First-principles data

tetragonal Sc4CSb2 (I4/mmm, No. 139), Pb on the Sb site (Pb_Sb), sublattice concentration 1/10 by r2SCAN+SOC (remark: doubtful: it includes the strain energy of another functional's geometry) → substitution energy 0.69 eV
Ga2SeS (R3m), sheet, 1 layer by DFT-LDA (remark: doubtful) → electron affinity 3.82 eV